Simulation summary

Compound & Functional & Remark & Result \\
\hline
a-Ta$_{0.7}$Y$_{0.3}$O$_{2.2}$/germanium gate stack & r2SCAN with hybrid band edges & a learned potential made the glass; this method failed its lab check & ΔE$_{c}$ (Ta$_{0.7}$Y$_{0.3}$O$_{2.2}$ relative to Ge) 1.886 eV; ΔE$_{v}$ (hole barrier) 3.35 eV \\
rhenium(10-10) contact to single-layer germanium selenide & r2SCAN+rVV10 with HSE06 band edges & the sheet didn't stay whole; this method failed a lab check: a barrier's change between two contacts, against spectra & n-type SBH 0.687 eV; p-type SBH 1.184 eV \\
silicon(001)/Rh$_{2}$Si interface, with segregated P & r2SCAN with HSE06 band edges & this method failed its lab check & n-type SBH 0.49 eV; p-type SBH 0.63 eV \\
silicon(111)/Rh$_{2}$Ge interface & r2SCAN with HSE06 band edges & - & n-type SBH 0.71 eV; p-type SBH 0.41 eV \\
a-Mg$_{2}$Nb$_{2}$O$_{7}$/4H-SiC gate stack & r2SCAN with hybrid band edges & a learned potential made the glass; this method failed a lab check: barrier for electrons & ΔE$_{c}$ (Mg$_{2}$Nb$_{2}$O$_{7}$ relative to 4H-SiC) -0.038 eV \\
P63/mmc Hf(10-10) on Fm-3m YN(100) & r2SCAN+rVV10 with HSE06 band edges & this method failed a lab check: a barrier's change between two metals on one substrate & n-type SBH -0.28 eV; p-type SBH 1.34 eV \\
niobium(100) contact to single-layer gallium selenide & r2SCAN+rVV10 with HSE06 band edges & the sheet didn't stay whole; this method failed a lab check: a barrier's change between two contacts, against spectra & n-type SBH 1.718 eV; p-type SBH 1.269 eV \\
rhombohedral Bi$_{3}$Se$_{4}$(0001) on top of hexagonal tungsten diselenide (0001) & r2SCAN+rVV10 with HSE06 band edges & this method failed a lab check: a barrier's change between two metals on one substrate & n-type SBH 1.05 eV; p-type SBH 0.37 eV \\